{"formula": "Co1 Hf4 P1", "sg": "I422", "xc": "r²SCAN", "largest local moment [Bohr magnetons]": 1.24, "magnetic polarization J [T]": 0.00, "magnitude of the spin polarisation P at the Fermi energy [%]": 0.0, "E(lowest non-FM order) − E(FM) [meV per magnetic atom]": -85}
{"formula": "CoSiP", "sg": "Pmn21", "xc": "r²SCAN", "largest local moment [Bohr magnetons]": 0.19, "magnetic polarization J [T]": 0.04, "magnitude of the spin polarisation P at the Fermi energy [%]": 23, "E(lowest non-FM order) − E(FM) [meV per magnetic atom]": 3}